Simulation summary

perovskite SrHfO3 with 2 substitutional Y_Hf and 1 V_O in 8 formula units, lowest arrangement found, stress-free, space group Pm, pseudocubic axes a ≤ b ≤ c, single domain at 0 K and fixed strain | DFT (PBEsol) (remark: the same calculation in r2SCAN+rVV10 missed its lab check) | minimum eigenvalue of the total (electronic + ionic) dielectric tensor: 24.8 | median eigenvalue of the static permittivity tensor ε_s: 27.8 | static dielectric constant ε_s (largest principal component): 35.5
rutile TiO2 with 1 Be for Ti and 1 W for Ti in 8 formula units, lowest arrangement found, stress-free, space group P1, the ideal rutile cell's axes a ≤ b, single domain at 0 K and fixed strain | DFT (PBEsol) (remark: the same calculation in r2SCAN+rVV10 missed its lab check; the rutile cell is partly reconstructed; the cell is polar, so this may be a frozen ferroelectric's response; undoped rutile TiO2 comes out much too soft) | minimum eigenvalue of the total (electronic + ionic) dielectric tensor: 46.2 | median eigenvalue of the static permittivity tensor ε_s: 61.0 | static dielectric constant ε_s (largest principal component): 77.4
perovskite BaTiO3 with 1 Zr for Ti in 8 formula units, stress-free, space group R3m, pseudocubic axes a ≤ b ≤ c, single domain at 0 K and fixed strain | DFT-LDA (remark: the same calculation in r2SCAN+rVV10 missed its lab check; the cell is polar, so this may be a frozen ferroelectric's response) | minimum eigenvalue of the total (electronic + ionic) dielectric tensor: 39.4 | median eigenvalue of the static permittivity tensor ε_s: 64.0 | static dielectric constant ε_s (largest principal component): 64.0
anatase cell of 8 TiO2 units in which aluminum replaces 2 of the titanium atoms and 1 oxygen atom is missing, lowest arrangement found, (001) film at +2% biaxial strain, space group P-1, the ideal anatase cell's axes a ≤ b, single domain at 0 K and fixed strain | DFT (PBEsol) (remark: the same calculation in r2SCAN+rVV10 missed its lab check) | minimum eigenvalue of the total (electronic + ionic) dielectric tensor: 15.1 | median eigenvalue of the static permittivity tensor ε_s: 16.3 | static dielectric constant ε_s (largest principal component): 22.0
SrTiO3 perovskite, (110) film clamped to the lattice of SrNbO3, space group Cc, pseudocubic axes a ≤ b, single domain at 0 K and fixed strain | DFT-LDA (remark: the same calculation in r2SCAN+rVV10 missed its lab check; the cell is polar, so this may be a frozen ferroelectric's response; its symmetry isn't settled; omits the quantum motion that keeps real SrTiO3 non-polar) | minimum eigenvalue of the total (electronic + ionic) dielectric tensor: 61.6 | median eigenvalue of the static permittivity tensor ε_s: 96.6 | static dielectric constant ε_s (largest principal component): 155
rutile-type TiO2 with 2 substitutional Al on the Ti sublattice and 1 vacancy on the O sublattice per 16-formula-unit cell, lowest arrangement found, (100) film clamped to the lattice of RuO2, space group P1, the ideal rutile cell's axes, single domain at 0 K and fixed strain | DFT-LDA (remark: the same calculation in r2SCAN+rVV10 missed its lab check; the rutile cell can't hold a distortion that may lower it; the cell is polar, so this may be a frozen ferroelectric's response; undoped rutile TiO2 comes out much too soft) | minimum eigenvalue of the total (electronic + ionic) dielectric tensor: 55.6 | median eigenvalue of the static permittivity tensor ε_s: 84.6 | static dielectric constant ε_s (largest principal component): 92.2
perovskite CaTiO3 with 2 substitutional Ta_Ti and 1 V_Ca in 8 formula units, lowest arrangement found, stress-free, space group P1, pseudocubic axes a ≤ b ≤ c, single domain at 0 K and fixed strain | r²SCAN+rVV10 with PBEsol's Born charges and ε∞ (remark: this method missed its lab check; the cell is polar, so this may be a frozen ferroelectric's response; r2SCAN+rVV10 overestimates undoped CaTiO3's permittivity) | minimum eigenvalue of the total (electronic + ionic) dielectric tensor: 52.7 | median eigenvalue of the static permittivity tensor ε_s: 106 | static dielectric constant ε_s (largest principal component): 119
Ba-doped SrTiO3 perovskite (1 Ba replacing Sr per 8 f.u.), stress-free, space group P1, pseudocubic axes a ≤ b ≤ c, single domain at 0 K and fixed strain | DFT-LDA (remark: the same calculation in r2SCAN+rVV10 missed its lab check; a very soft mode makes the permittivity uncertain along one axis; functionals disagree over twofold along one direction; functionals disagree on how polar it is; the cell is polar, so this may be a frozen ferroelectric's response; omits the quantum motion that keeps real SrTiO3 non-polar) | minimum eigenvalue of the total (electronic + ionic) dielectric tensor: 970 | median eigenvalue of the static permittivity tensor ε_s: 1300 | static dielectric constant ε_s (largest principal component): 1440
rutile TiO2 with 2 Al for Ti and 2 interstitial H in 8 formula units, lowest arrangement found, stress-free, space group P1, the ideal rutile cell's axes a ≤ b, single domain at 0 K and fixed strain | DFT (PBEsol) (remark: the same calculation in r2SCAN+rVV10 missed its lab check; undoped rutile TiO2 comes out much too soft) | minimum eigenvalue of the total (electronic + ionic) dielectric tensor: 42.0 | median eigenvalue of the static permittivity tensor ε_s: 53.1 | static dielectric constant ε_s (largest principal component): 85.4
Ca-doped SrTiO3 perovskite (4 Ca replacing Sr per 8 f.u.), one quasi-random cell, (001) film at +3% biaxial strain, space group Pm, pseudocubic axes a ≤ b, single domain at 0 K and fixed strain | r²SCAN+rVV10 with PBEsol's Born charges and ε∞ (remark: this method missed its lab check; the perovskite cell's tilts and polarity may come from its cation order; for one orientation of the dopants; the cell is polar, so this may be a frozen ferroelectric's response; omits the quantum motion that keeps real SrTiO3 non-polar) | minimum eigenvalue of the total (electronic + ionic) dielectric tensor: 24.6 | median eigenvalue of the static permittivity tensor ε_s: 46.9 | static dielectric constant ε_s (largest principal component): 58.5
anatase-type TiO2 with Ge occupying 5 of the Ti sites in 8 formula units, one quasi-random cell, stress-free, space group P2, the ideal anatase cell's axes a ≤ b, single domain at 0 K and fixed strain | r²SCAN+rVV10 with PBEsol's Born charges and ε∞ (remark: this method missed its lab check) | minimum eigenvalue of the total (electronic + ionic) dielectric tensor: 12.9 | median eigenvalue of the static permittivity tensor ε_s: 17.8 | static dielectric constant ε_s (largest principal component): 19.4
(In, F) co-substituted perovskite SrTiO3 (1 In on Ti sites and 1 F on O sites per 8 formula units), lowest arrangement found, stress-free, space group P1, pseudocubic axes a ≤ b ≤ c, single domain at 0 K and fixed strain | r²SCAN+rVV10 with PBEsol's Born charges and ε∞ (remark: this method missed its lab check; the cell is polar, so this may be a frozen ferroelectric's response; omits the quantum motion that keeps real SrTiO3 non-polar) | minimum eigenvalue of the total (electronic + ionic) dielectric tensor: 67.8 | median eigenvalue of the static permittivity tensor ε_s: 118 | static dielectric constant ε_s (largest principal component): 159
perovskite BaTiO3 with 2 interstitial H and 1 Ba vacancy in 8 formula units, lowest arrangement found, stress-free, space group P1, pseudocubic axes a ≤ b ≤ c, single domain at 0 K and fixed strain | r²SCAN+rVV10 with PBEsol's Born charges and ε∞ (remark: this method missed its lab check; the cell is polar, so this may be a frozen ferroelectric's response) | minimum eigenvalue of the total (electronic + ionic) dielectric tensor: 24.3 | median eigenvalue of the static permittivity tensor ε_s: 32.5 | static dielectric constant ε_s (largest principal component): 107
perovskite SrTiO3 supercell of 4 formula units with 1 Sr replaced by Ti and another 1 Sr removed, lowest arrangement found, stress-free, space group P1, pseudocubic axes a ≤ b ≤ c, single domain at 0 K and fixed strain | r²SCAN+rVV10 with PBEsol's Born charges and ε∞ (remark: this method missed its lab check; omits the quantum motion that keeps real SrTiO3 non-polar) | minimum eigenvalue of the total (electronic + ionic) dielectric tensor: 14.6 | median eigenvalue of the static permittivity tensor ε_s: 26.8 | static dielectric constant ε_s (largest principal component): 31.8
rutile-type TiO2 with 2 substitutional Dy on the Ti sublattice and 1 vacancy on the O sublattice per 8-formula-unit cell, lowest arrangement found, stress-free, space group Imm2, the ideal rutile cell's axes a ≤ b, single domain at 0 K and fixed strain | DFT (PBEsol) (remark: the same calculation in r2SCAN+rVV10 missed its lab check; undoped rutile TiO2 comes out much too soft) | minimum eigenvalue of the total (electronic + ionic) dielectric tensor: 14.3 | median eigenvalue of the static permittivity tensor ε_s: 46.6 | static dielectric constant ε_s (largest principal component): 47.5
perovskite BaTiO3 supercell of 8 formula units with 1 O replaced by N and another 1 by F, lowest arrangement found, stress-free, space group Cm, pseudocubic axes a ≤ b ≤ c, single domain at 0 K and fixed strain | r²SCAN+rVV10 with PBEsol's Born charges and ε∞ (remark: this method missed its lab check; functionals disagree over twofold along one direction; the cell is polar, so this may be a frozen ferroelectric's response) | minimum eigenvalue of the total (electronic + ionic) dielectric tensor: 26.2 | median eigenvalue of the static permittivity tensor ε_s: 101 | static dielectric constant ε_s (largest principal component): 153
rock-salt MgO with 1 Be for Mg in 16 formula units, (001) film at +1% biaxial strain, space group Cm, pseudocubic axes a ≤ b, single domain at 0 K and fixed strain | DFT (PBEsol) (remark: the same calculation in r2SCAN+rVV10 missed its lab check; r2SCAN+rVV10 misses the rise in permittivity seen in real (Be,Mg)O films) | minimum eigenvalue of the total (electronic + ionic) dielectric tensor: 9.65 | median eigenvalue of the static permittivity tensor ε_s: 11.2 | static dielectric constant ε_s (largest principal component): 11.6
TiO2:Te (rutile, 1 Te_Ti in 8 f.u.), stress-free, space group Cm, the ideal rutile cell's axes a ≤ b, single domain at 0 K and fixed strain | r²SCAN+rVV10 with PBEsol's Born charges and ε∞ (remark: this method missed its lab check; a very soft mode makes the permittivity uncertain along one axis; functionals disagree over twofold along one direction; functionals disagree on whether it's polar; the cell is polar, so this may be a frozen ferroelectric's response; undoped rutile TiO2 comes out much too soft) | minimum eigenvalue of the total (electronic + ionic) dielectric tensor: 160 | median eigenvalue of the static permittivity tensor ε_s: 202 | static dielectric constant ε_s (largest principal component): 970
rutile TiO2 with 2 Al for Ti and 1 O vacancy in 16 formula units, lowest arrangement found, (101) film clamped to the lattice of MoO2, space group P1, the ideal rutile cell's axes, single domain at 0 K and fixed strain | DFT (PBEsol) (remark: the same calculation in r2SCAN+rVV10 missed its lab check; the rutile cell can't hold a distortion that may lower it; for one orientation of the dopants; the cell is polar, so this may be a frozen ferroelectric's response; undoped rutile TiO2 comes out much too soft) | minimum eigenvalue of the total (electronic + ionic) dielectric tensor: 28.5 | median eigenvalue of the static permittivity tensor ε_s: 117 | static dielectric constant ε_s (largest principal component): 277
8-formula-unit anatase TiO2 cell containing 1 La_Ti and 1 F_O, lowest arrangement found, stress-free, space group P1, the ideal anatase cell's axes a ≤ b, single domain at 0 K and fixed strain | DFT (PBEsol) (remark: the same calculation in r2SCAN+rVV10 missed its lab check; a very soft mode makes the permittivity uncertain along one axis; functionals give different space groups; the cell is polar, so this may be a frozen ferroelectric's response) | minimum eigenvalue of the total (electronic + ionic) dielectric tensor: 28.3 | median eigenvalue of the static permittivity tensor ε_s: 40.0 | static dielectric constant ε_s (largest principal component): 145
LaScO3 perovskite, (111) film at -2% biaxial strain, space group P21/c, pseudocubic axes a ≤ b ≤ c, single domain at 0 K and fixed strain | r²SCAN+rVV10 with PBEsol's Born charges and ε∞ (remark: not checked against measurements) | minimum eigenvalue of the total (electronic + ionic) dielectric tensor: 25.5 | median eigenvalue of the static permittivity tensor ε_s: 28.0 | static dielectric constant ε_s (largest principal component): 28.3
rutile-type TiO2 with 1 Pb and 2 Ta substituted on the Ti sublattice per 8-formula-unit cell, lowest arrangement found, stress-free, space group Cm, the ideal rutile cell's axes a ≤ b, single domain at 0 K and fixed strain | DFT (PBEsol) (remark: the same calculation in r2SCAN+rVV10 missed its lab check; the cell is polar, so this may be a frozen ferroelectric's response; undoped rutile TiO2 comes out much too soft) | minimum eigenvalue of the total (electronic + ionic) dielectric tensor: 16.5 | median eigenvalue of the static permittivity tensor ε_s: 39.7 | static dielectric constant ε_s (largest principal component): 42.6
rocksalt MgO with 3 Mg replaced by Be in a supercell of 16 formula units, lowest arrangement found, stress-free, space group Cm, pseudocubic axes a ≤ b ≤ c, single domain at 0 K and fixed strain | DFT-LDA (remark: the same calculation in r2SCAN+rVV10 missed its lab check; r2SCAN+rVV10 misses the rise in permittivity seen in real (Be,Mg)O films) | minimum eigenvalue of the total (electronic + ionic) dielectric tensor: 8.74 | median eigenvalue of the static permittivity tensor ε_s: 9.13 | static dielectric constant ε_s (largest principal component): 9.64
rocksalt MgO with 4 Mg replaced by Be in a supercell of 16 formula units, one quasi-random cell, (001) film at -2% biaxial strain, space group P1, pseudocubic axes a ≤ b, single domain at 0 K and fixed strain | DFT-LDA (remark: the same calculation in r2SCAN+rVV10 missed its lab check; r2SCAN+rVV10 misses the rise in permittivity seen in real (Be,Mg)O films) | minimum eigenvalue of the total (electronic + ionic) dielectric tensor: 8.06 | median eigenvalue of the static permittivity tensor ε_s: 9.57 | static dielectric constant ε_s (largest principal component): 13.2